DFT results

revPBE predicts that cubic SrTiO3 (space group Pm-3m, cubic) (at 2 GPa) (remark: doubtful) has a hole mass (harmonic mean over directions) of 1.204 m_e.

LDA predicts that NaY2FeO6 (space group R-3) (+3% uniaxial strain along [0001], other dimensions held) has a mean electron effective mass of 1.61 m_e.

r²SCAN predicts that SnGeS3Se (space group P1, triclinic) (+1.5% biaxial strain in the (001) plane) has an energy relative to the unstrained cell of 0.457 meV/atom and a mean in-plane stress, positive in tension of 0.177 GPa.

PET-MAD-S 1.6 (machine-learned potential) gives Al5InN4As2 (space group Cm) (+2.4% uniaxial strain along [001]) an energy relative to the unstrained cell of 3.640 meV/atom and a uniaxial stress, positive in tension of 3.284 GPa.

GW (G0W0@PBE) gives Al2SeS (space group P-6m2) a calculated band gap of 2.2 eV.

LDA predicts that Pt3TeSe5 (space group P31m) (-1.5% uniaxial strain along [11-20]) has a density of states within about 0.2 eV of the Fermi level of 0.294 states/eV per atom.

LDA predicts that wurtzite CdSe (space group P63mc, hexagonal) (+0.75% shear strain between [11-20] and [1-100]) has a lowest optical phonon at the zone centre (negative if imaginary) of 33.20 cm⁻¹.

r²SCAN gives GaAl3O6 (space group Cm) a hole mass (harmonic mean over directions) of 3.944 m_e.

PET-OMat-S (machine-learned potential) gives Fe3CoMn2 (space group P3m1, trigonal) an elastic constant C44 of 99.86 GPa, a Poisson's ratio (Hill average) of 0.217, a longitudinal speed of sound in a polycrystal of 5.976 km/s, a transverse speed of sound in a polycrystal of 3.593 km/s and an elastic Debye temperature of 543.4 K.

GGA-PBEsol predicts that TaVO5 (space group P21/m, monoclinic) (+2.4% biaxial strain in the (001) plane) (remark: doubtful) has an energy relative to the unstrained cell of 8.976 meV/atom.

MACE-MPA-0 (machine-learned potential) predicts that Sr3HfTi2O9 (space group P4/mmm, tetragonal) (at 2.5 GPa) has a volume of 13 Å³/atom.

GGA-PBEsol predicts that InGaSb2 (space group R-3m) has an elastic constant C13 of 56.60 GPa, an elastic constant C33 of 69.01 GPa, an elastic constant C44 of 34.35 GPa, a Poisson's ratio (Hill average) of 0.378, a longitudinal speed of sound in a polycrystal of 3.397 km/s and a transverse speed of sound in a polycrystal of 1.503 km/s.

MS2 gives AlAs (space group F-43m) (on the lattice of AlP) a mean electron effective mass of 0.30 m_e. In experiments on unstrained AlAs (F-43m), the electron mass is 0.35 m_e (density-of-states, approximate).

PET-OMat-S (machine-learned potential) predicts that LaZrTaO6 (space group P312, trigonal) has a volume of 15 Å³/atom.

GGA-PBEsol gives ScGaO3 (space group R32) a formation energy of -2.7 eV/atom.

RPBE gives ordered Ta0.5Nb0.5N (space group Imm2, orthorhombic) (remark: doubtful: it includes the strain energy of another functional's geometry) a formation energy of -0.9 eV/atom.